| Formula | Symmetry | Case | Method | Result |
|---|---|---|---|---|
| CH4 | I-43m | - | r2SCAN+D4 | volume 9.4 Å³/atom |
| angelellite (Fe4O3(AsO4)2) | P-1 | transition: Néel | HSE06 fit to orders | mean-field Néel temperature by the fit to orders in HSE06 688 K; Curie-Weiss temperature by the fit to orders in HSE06 -535 K; magnon bandwidth by the fit to orders in HSE06 60 meV; magnon speed by the fit to orders in HSE06 9.5 km/s |